DFT results

ZnTi4GeC2 (11-20) in P-6m2, #187 (t_film = 6.1 Å) was studied in hybrid DFT (HSE06), where its D(E) averaged from about 0.2 eV below to about 0.2 eV above EF equals 0.474 states/eV per atom. ThSb in Pm-3m was studied in hybrid DFT (HSE06), where its D(E) averaged from about 0.2 eV below to about 0.2 eV above EF equals 0.829 states/eV per atom and its average Fermi velocity equals 4.883 10⁵ m/s. The (110) surface of Ba4SrAu5 in P4/mmm (11.0 Å film) was studied in hybrid DFT (HSE06), where its D(E) averaged from about 0.2 eV below to about 0.2 eV above EF equals 0.774 states/eV per atom. Cu4Sc3Si2 (10-10) in P-62m, #189 (t_film = 5.5 Å) was studied in hybrid DFT (HSE06), where its D(E) averaged from about 0.2 eV below to about 0.2 eV above EF equals 0.485 states/eV per atom. Within WC, Ta4HfSi3 (100) in I4/mcm, #140 (t_film = 10.0 Å) is found to have a D(E) averaged from about 0.2 eV below to about 0.2 eV above EF of 0.730 states/eV per atom. PtRh5Cr6 (001) in Immm, #71 (t_film = 5.6 Å) was studied in DFT (LDA) (remark: doubtful), where its D(E) averaged from about 0.2 eV below to about 0.2 eV above EF equals 1.610 states/eV per atom and its spin polarization near EF equals 0.68 %. Al4CoGd2Ge2 (100) in I4/mmm, #139 (t_film = 4.1 Å) was studied in DFT-PBEsol, where its D(E) averaged from about 0.2 eV below to about 0.2 eV above EF equals 0.863 states/eV per atom, its spin polarization near EF equals -36.26 % and its highest spin magnetic moment among all atomic sites equals 7.022 μB. The (11-20) surface of SrAuAg in P-6m2 (7.1 Å film) was studied in hybrid DFT (HSE06), where its D(E) averaged from about 0.2 eV below to about 0.2 eV above EF equals 0.245 states/eV per atom. Au2NiLa in Cmcm, #63 was studied in r2SCAN-L, where its D(E) averaged from about 0.2 eV below to about 0.2 eV above EF equals 0.522 states/eV per atom. Within hybrid DFT (HSE06), a freestanding sheet of PdCr2Te6 in P-31m, #162 (2 ML) is found to have a D(E) averaged from about 0.2 eV below to about 0.2 eV above EF of 0.283 states/eV per atom, a spin polarization near EF of 5.92 % and a highest spin magnetic moment among all atomic sites of 3.258 μB. Within MGGAC, the (001) surface of TiTaGe in I4/mmm (14.1 Å film) is found to have a D(E) averaged from about 0.2 eV below to about 0.2 eV above EF of 0.574 states/eV per atom. La2Ni3Ge in P-6m2 was studied in HISS, where its D(E) averaged from about 0.2 eV below to about 0.2 eV above EF equals 0.389 states/eV per atom. The (100) surface of Y5Bi4Se in I4/m (14.5 Å film) was studied in hybrid DFT (HSE06), where its D(E) averaged from about 0.2 eV below to about 0.2 eV above EF equals 0.208 states/eV per atom. CoY3Te (110) in P21/m, #11 (t_film = 13.8 Å) was studied in vdW-DF2, where its D(E) averaged from about 0.2 eV below to about 0.2 eV above EF equals 0.975 states/eV per atom. Within hybrid DFT (HSE06), AuFeSr2O6 (11-20) in R-3, #148 (t_film = 8.4 Å) (remark: not the ground state) is found to have a D(E) averaged from about 0.2 eV below to about 0.2 eV above EF of 0.120 states/eV per atom, a spin polarization near EF of 98.66 % and a highest spin magnetic moment among all atomic sites of 3.245 μB. Within DFT-PBEsol, Ni8N (111) in Fm-3m, #225 (t_film = 16.4 Å) is found to have a D(E) averaged from about 0.2 eV below to about 0.2 eV above EF of 1.456 states/eV per atom, a spin polarization near EF of -45.58 % and a highest spin magnetic moment among all atomic sites of 0.715 μB. Within DFT-PBEsol, InNi2Zr2 in Cmmm, #65 is found to have a D(E) averaged from about 0.2 eV below to about 0.2 eV above EF of 0.713 states/eV per atom. Within DFT (r2SCAN), a (100) film of CaVO3 (about 8 Å thick) is found to have a D(E) averaged from about 0.2 eV below to about 0.2 eV above EF of 0.183 states/eV per atom, a spin polarization near EF of 100 % and a highest spin magnetic moment among all atomic sites of 1.251 μB. Within DFT (LDA), CuAgSb in P4/nmm, #129 is found to have a D(E) averaged from about 0.2 eV below to about 0.2 eV above EF of 0.338 states/eV per atom. Within HSE03+SOC, GaInZn (001) in C2/m, #12 (t_film = 11.9 Å) (remark: doubtful) is found to have a D(E) averaged from about 0.2 eV below to about 0.2 eV above EF of 0.334 states/eV per atom. The (110) surface of MgSc3Ir2 in P4/mmm (4.4 Å film) was studied in HSEsol+SOC, where its D(E) averaged from about 0.2 eV below to about 0.2 eV above EF equals 0.615 states/eV per atom. Sc5As4Se in Immm was studied in rev-vdW-DF2, where its D(E) averaged from about 0.2 eV below to about 0.2 eV above EF equals 0.218 states/eV per atom. Within r2SCAN+SOC, InPtMg2Sr (100) in I4mm, #107 (t_film = 13.1 Å) is found to have a D(E) averaged from about 0.2 eV below to about 0.2 eV above EF of 0.510 states/eV per atom. A (11-20) film of Mg4Pt2GaGe (about 11 Å thick (on the ordered crystal's own axes), with Ag for the outermost Mg) was studied in HISS (remark: doubtful), where its D(E) averaged from about 0.2 eV below to about 0.2 eV above EF equals 0.392 states/eV per atom. The (0001) surface of Sc2Pd2Sn in R-3m (14.7 Å film) was studied in rMS-RPBEl, where its D(E) averaged from about 0.2 eV below to about 0.2 eV above EF equals 0.584 states/eV per atom. Zr3HfCN3 in P4mm, #99 was studied in BEEF-vdW, where its D(E) averaged from about 0.2 eV below to about 0.2 eV above EF equals 0.305 states/eV per atom. Within DFT-PBEsol, Zn2AgBa (11-20) in R-3m, #166 (t_film = 9.0 Å) is found to have a D(E) averaged from about 0.2 eV below to about 0.2 eV above EF of 0.685 states/eV per atom. Ga2NiRuCa (100) in I-4m2, #119 (t_film = 8.3 Å) was studied in DFT (r2SCAN), where its D(E) averaged from about 0.2 eV below to about 0.2 eV above EF equals 0.511 states/eV per atom. Al2CoSi2 (010) in C2/m, #12 (t_film = 5.5 Å) was studied in DFT (r2SCAN), where its D(E) averaged from about 0.2 eV below to about 0.2 eV above EF equals 0.378 states/eV per atom. Within DFT-PBEsol, the (100) surface of Zr3SnN in Cmcm (3.4 Å film) is found to have a D(E) averaged from about 0.2 eV below to about 0.2 eV above EF of 0.963 states/eV per atom. A freestanding sheet of Sc2MgBr6 in C2/m, #12 (3 ML) was studied in DFT (LDA), where its D(E) averaged from about 0.2 eV below to about 0.2 eV above EF equals 0.643 states/eV per atom. Within DFT (r2SCAN), CaYSeS in R3m is found to have a D(E) averaged from about 0.2 eV below to about 0.2 eV above EF of 0.349 states/eV per atom and an average Fermi velocity of 6.287 10⁵ m/s.